First-principles data

Crystal & Symmetry & System & Theory & Result \\
\hline
Ni$_3$Al$_4$ & C2/m, No. 12 & (001) face, 4.5 Å thick film & PBEsol & N(E) within ~0.2 eV of E$_F$ 0.600 states/eV per atom \\
ordered Ge$_{0.25}$Si$_{0.75}$ & Pmn2$_1$, No. 31 & (100) face, 7.8-Å-thick slab passivated with hydrogen & HSE06@PBE & E$_{vac}$ − E$_{CBM}$ 3.2 eV \\
Cs$_6$O$_2$ICl & P-6m2, No. 187 & - & PBE & maximum zone-centre vibrational frequency of the computational cell 304.6 cm^-1 \\
CaSn & Cmcm, No. 63 & (010) face, 17.2 Å thick film & LDA & WF 2.8 eV \\